Computed values

elementary step *Ti(CH3)Cl3 → *Ti(CH3)Cl2 + *Cl on the Si/Ti-terminated (131) facet of TiSi2 (C54 structure, a < b < c) by r2SCAN+rVV10//rev-vdW-DF2 (remark: the same calculation in rev-vdW-DF2 missed its lab check; the barrier may be too low, as DFT didn't follow the whole path; it probably has a faster way to split) -> activation barrier from the adsorbed reactant 0.13 eV, energy of the transition state relative to the gas-phase reactant -3.11 eV
amorphous GaZnO_x (Ga/Zn = 5/1), O atom (bonded to 3 Ga; 3.35 Å from the defect) at an O vacancy holding one H (charge +1; as H on metal; the missing O was bonded to 2 Ga and 1 Zn; nearest metals Ga at 2.0 Å, Ga at 2.0 Å, Zn at 2.6 Å, Ga at 3.1 Å and Ga at 3.3 Å) by HSE06 on r2SCAN geometries (remark: such values missed their lab check; a learned potential made the glass) -> quadrupole coupling C_Q of ¹⁷O 5.24 MHz